| Crystal | System | Theory | Remark | Result |
|---|---|---|---|---|
| amorphous ZnSnO3 | one H2 molecule, at one cell's bottleneck, centred 1.52 Å from the nearest atom of the undisturbed glass, closest contact H to O 1.85 Å, at the transition state | r2SCAN+rVV10 | a learned potential made the glass; bonds of the glass change; for the intact gas, which may also react with the glass; one of the path's saddles is unconfirmed, so the barrier may be too low; a lower path may be missing | molecular Bader charge -0.02 e; internuclear distance of the molecule's bond 0.751 Å; Δr_max of the host atoms 1.47 Å; E_strain (glass) 0.72 eV; strain energy remaining after removal of the gas 0.22 eV |
| TiSi₂O₆ glass | one Cl2 molecule, most stable site in a single supercell, center 2.98 Å from the nearest unperturbed host atom, shortest guest–host distance d(Cl–O) = 3.22 Å, static | r2SCAN+rVV10 | a learned potential made the glass; bonds of the glass change; for the intact gas, which may also react with the glass | molecular Bader charge 0.01 e; internuclear distance of the molecule's bond 1.984 Å; Δr_max of the host atoms 0.69 Å; E_strain (glass) 0.08 eV; strain energy remaining after removal of the gas 0.08 eV |
| porous low-k organosilicate glass (SiCOH) with two methyl groups per three Si atoms (simulated as Si₂₇C₁₈O₄₅H₅₄) | one NO molecule, at the transition state in the bottleneck of one simulation cell, centered 2.87 Å from the nearest atom of the unperturbed glass, shortest contact O···H 2.82 Å | r2SCAN+rVV10 | the glass is a bond-switching model; the search can miss sites where the gas takes an electron or reacts; a lower path may be missing; the top is approximate, as no saddle converged | molecular Bader charge 0.00 e; spin moment on the molecule normalized to the free-molecule value 0.99; internuclear distance of the molecule's bond 1.165 Å; Δr_max of the host atoms 0.17 Å; E_strain (glass) 0.00 eV |
| GeO₂ glass | one NH3 molecule, most stable site in a single supercell, center 2.58 Å from the nearest unperturbed host atom, shortest guest–host distance d(N–Ge) = 2.02 Å, static | r2SCAN+rVV10 | a learned potential made the glass | molecular Bader charge 0.20 e; internuclear distance of the longest bond in the molecule 1.033 Å; Δr_max of the host atoms 0.52 Å; E_strain (glass) 0.93 eV |